DFT results

Within ωB97X-D3(BJ), the gas-phase insertion Ti(CH3)Cl3 + SiCl2 → Ti(SiCl2CH3)Cl3 is found to have a titanium–carbon distance across the broken bond in the product of 3.67 Å, a Mayer bond order of the broken Ti-C bond in the product of 0.02, a distance between the newly bonded Ti and Si atoms in the product of 2.50 Å, a Mayer bond order of the new Ti-Si bond in the product of 0.92, a distance between the newly bonded Si and C atoms in the product of 1.85 Å and a Mayer bond order of the new Si-C bond in the product of 1.18.
Within ωB97X-D3(BJ), an intermediate of the gas-phase protolysis Ti(CH3)2Cp2 + HI → Ti(CH3)Cp2I + CH4 (spin multiplicity 1, reacting bonds limited to the existing Ti-C and the new H-C) is found to have an interatomic distance R(Ti-C) for the bond cleaved during the reaction of 2.53 Å, a Mayer bond index of the Ti-C bond that the reaction cleaves of 0.43, an interatomic distance R(H-I) for the bond cleaved during the reaction of 2.69 Å, a Mayer bond index of the H-I bond that the reaction cleaves of 0.15, a Ti-I bond distance (bond that forms during the reaction) of 4.13 Å and a MBO(Ti–I) for the bond formed during the reaction of 0.21.
the reactant complex of the gas-phase insertion Ti(CH3)2Cp2 + SiH2 → Ti(SiH2CH3)(CH3)Cp2 (singlet state) was studied in ωB97X-D3(BJ), where its interatomic distance R(Ti-C) for the bond cleaved during the reaction equals 2.18 Å, its Mayer bond index of the Ti-C bond that the reaction cleaves equals 0.91, its Ti-Si bond distance (bond that forms during the reaction) equals 4.37 Å, its MBO(Ti–Si) for the bond formed during the reaction equals 0.09, its Si-C bond distance (bond that forms during the reaction) equals 2.34 Å and its MBO(Si–C) for the bond formed during the reaction equals 0.43.